Computed values

Experiment gives TiO2 (rutile, P42/mnm) a mean surface energy of 2.2 J/m² (anhydrous surface). With MACE-MPA-0 (machine-learned potential), we obtain for the (100) face of titanium dioxide-II in Pbcn, No. 60 (film 9.1 angstroms in thickness) a γ_surf of 1.00 J/m².

Calculations on the (11-20) surface of NiPt in R-3m (6.7 Å film) with PBEsol yield a γ_surf of 2.37 J/m².

With LDA, we obtain for the (101̄0) face of Cu₂GaAlO₄ in P3̄m1, No. 164 (film 5.0 angstroms in thickness) a γ_surf of 1.04 J/m².

With PBE, we obtain for the (0001) face of WPb₂ in P6₂22, No. 180 (film 10.2 angstroms in thickness) a γ_surf of 0.46 J/m².

Calculations on the (001) face of MoAlB MAB phase in Cmcm, No. 63 (film 9.3 angstroms in thickness) with PBEsol yield a γ_surf of 3.06 J/m².

Calculations on the (110) face of half-Heusler MgNiBi (film 11.1 angstroms in thickness) with PBE yield a γ_surf of 0.79 J/m².

As measured, Ag (Fm-3m) has a mean surface energy of 1.14 J/m². With PBE, we obtain for the (111) surface of Ag in Fm-3m (9.4 Å film) (remark: doubtful: it includes the strain energy of another functional's geometry) a γ_surf of 0.74 J/m².

Calculations on the (010) face of Ta₄VC₅ in Immm, No. 71 (film 4.4 angstroms in thickness) with PBEsol yield a γ_surf of 1.90 J/m².

Calculations on the (010) face of In₂AlP₂Sb in Imm2, No. 44 (film 4.3 angstroms in thickness) with r2SCAN+D4 (remark: doubtful: it includes the strain energy of another functional's geometry) yield a γ_surf of 0.62 J/m².

With PBE, we obtain for the (112̄0) face of Nb₂CN in P3m1, No. 156 (film 9.9 angstroms in thickness) a γ_surf of 1.41 J/m².

Calculations on the (111) face of L12 Ag₃In (film 14.7 angstroms in thickness) with r2SCAN+SOC (remark: doubtful: it includes the strain energy of another functional's geometry) yield a γ_surf of 0.75 J/m².

Calculations on the (112̄0) face of MgSnCTe in R3m, No. 160 (film 7.8 angstroms in thickness) with PET-OMat-S (machine-learned potential) yield a γ_surf of 0.36 J/m².

With PET-OMat-S (machine-learned potential), we obtain for the (112̄0) face of RuIrSi₄ in R3̄m, No. 166 (film 5.7 angstroms in thickness) a γ_surf of 1.26 J/m².

With PET-OMat-S (machine-learned potential), we obtain for the (112̄0) face of InAlPSb in P3m1, No. 156 (film 8.5 angstroms in thickness) a γ_surf of 0.23 J/m².

With PET-MAD-S 1.6 (machine-learned potential), we obtain for the (110) face of TiS₂ (titanium disulfide) in I4̄2d, No. 122 (film 9.5 angstroms in thickness) a γ_surf of 0.09 J/m².

With PBE+D3(BJ), we obtain for the (112̄0) face of BAlN₂ in P3m1, No. 156 (film 5.7 angstroms in thickness) (remark: doubtful: it includes the strain energy of another functional's geometry) a γ_surf of 1.14 J/m².

Calculations on the (001) face of orthorhombic copper(II) sulfide (film 21.9 angstroms in thickness) with PBE yield a γ_surf of 0.56 J/m².

Calculations on the (001) surface of PtSn4 in Ccce (12.8 Å film) with r2SCAN (remark: doubtful: it includes the strain energy of another functional's geometry) yield a γ_surf of 0.67 J/m².

With PET-OMAD-S (machine-learned potential), we obtain for the (010) face of orthorhombic lanthanum tantalate (film 22.5 angstroms in thickness) a γ_surf of 0.45 J/m².

With vdW-DF-C09, we obtain for the (001) face of C54 titanium disilicide (film 10.6 angstroms in thickness) (remark: doubtful: it includes the strain energy of another functional's geometry) a γ_surf of 2.37 J/m².

With WC, we obtain for the (112̄0) face of HgZrS₃ in R3̄c, No. 167 (film 6.6 angstroms in thickness) (remark: doubtful: it includes the strain energy of another functional's geometry) a γ_surf of 0.51 J/m².

With PBEsol, we obtain for the (100) face of TaNiSi₂ in Pmn2₁, No. 31 (film 8.2 angstroms in thickness) (remark: doubtful: it includes the strain energy of another functional's geometry) a γ_surf of 1.53 J/m².

With LDA, we obtain for the (0001) surface of rhombohedral Sb in R-3m (7.4 Å film) (remark: doubtful: it includes the strain energy of another functional's geometry) a γ_surf of 0.33 J/m².

Calculations on the (100) face of PbCd₄Se₅ in Imm2, No. 44 (film 8.9 angstroms in thickness) with optB88-vdW (remark: doubtful: it includes the strain energy of another functional's geometry) yield a γ_surf of 0.36 J/m².